Simulation summary

Compound & System & Functional & Remark & Change in E$_{ads}$ with respect to the pristine surface (positive = less strongly bound) [eV] \\
\hline
CO2 adsorbed on Si-terminated tetragonal MoSi2(112) precovered with 12.1 O per nm² & 1.24 nm² cell & RPBE//rev-vdW-DF2 & the same calculation in rev-vdW-DF2 missed its lab check on clean surfaces; the surface itself rearranges; the layer has a lower arrangement that the search missed; may include a further rebuilding of the surface; it binds differently on the clean surface & 0.21 \\
HCO* on C-precovered Rh(111), 4.0 C nm⁻² & 1.01 nm² of surface per periodic cell & optB88-vdW//rev-vdW-DF2 & the same calculation in rev-vdW-DF2 missed its lab check on clean surfaces; an adsorbed state may be short-lived & 0.21 \\
H$_{2}$ adsorbed on Mo(110) already carrying 1.1 C$_{6}$H$_{6}$ adsorbates per square nanometre & 1.75 nm² of surface per periodic cell & rev-vdW-DF2 & this method missed its lab check on clean surfaces; it may split as it lands; the clean surface's cell may differ in width & 0.00 \\
SiH3 adsorbed on Ni/Si-terminated NiSi(111) precovered with 0.6 iPr-dad per nm² & 1.54 nm² cell, iPr-dad: 1,4-diisopropyl-1,4-diazabutadiene & r2SCAN+rVV10//rev-vdW-DF2 & the same calculation in rev-vdW-DF2 missed its lab check on clean surfaces; the clean surface's cell may differ in width & -0.03 \\
atomic H adsorbed on Ir(111) precovered with 5.0 O per nm² & 1.61 nm² cell & rev-vdW-DF2 & this method missed its lab check on clean surfaces; the clean surface's cell may differ in width & 0.10 \\
CH$_{3}$O on Ru(0001) in the presence of preadsorbed EtCp (1.9 ligands/nm²) & 1.59 nm² of surface per periodic cell & rev-vdW-DF2 & this method missed its lab check on clean surfaces; the clean surface's cell may differ in width & 0.16 \\
cyclo[C(CHCH3)CHCHCHCH] adsorbed on Si-terminated CoSi2(111) precovered with 16.1 Si per nm² & 1.49 nm² of surface per periodic cell & rev-vdW-DF2 & this method missed its lab check on clean surfaces; the clean surface's cell may differ in width & -0.36 \\
AlH3(N(CH3)3) adsorbed on Al/Ni-terminated NiAl(110) precovered with 3.7 (Cp) per nm² & 1.64 nm² cell & RPBE//rev-vdW-DF2 & the same calculation in rev-vdW-DF2 missed its lab check on clean surfaces; the clean surface's cell may differ in width & 1.59 \\
Ti(CH3)2Cp2 adsorbed on Si-terminated C54-TiSi2(111) precovered with 17.6 Ti per nm² & 1.82 nm² of surface per periodic cell & rev-vdW-DF2 & this method missed its lab check on clean surfaces; the program warned about an electronic state; it may split as it lands; it binds differently on the clean surface & -2.18 \\
Cu(hfac)2 adsorbed on Al-terminated θ-CuAl2(001) precovered with 2.7 C2H5 per nm² & 1.83 nm² cell, hfac: hexafluoroacetylacetonate & rev-vdW-DF2 & this method missed its lab check on clean surfaces; the surface itself rearranges; it may split as it lands; it binds differently on the clean surface & 0.41 \\
Co(CO) adsorbed on the SiCl-precovered (9.4 nm⁻²), Co/Si-terminated CoSi(100) surface & 1.17 nm² of surface per periodic cell & r2SCAN+rVV10//rev-vdW-DF2 & the same calculation in rev-vdW-DF2 missed its lab check on clean surfaces; the layer rearranges into a higher form than its reference, and a lower one may exist; the energy of spin polarization is rev-vdW-DF2's; the slab's lower magnetic state isn't used & 0.09 \\